{"formula": "Ba2SrZn2", "sg": "Cmmm", "xc": "r2SCAN meta-GGA", "elastic constant (C11) [GPa]": 31.0, "elastic constant (C12) [GPa]": 10.8, "elastic constant (C13) [GPa]": 9.0, "elastic constant (C22) [GPa]": 10.6, "elastic constant (C23) [GPa]": 9.8, "elastic constant (C33) [GPa]": 18.9}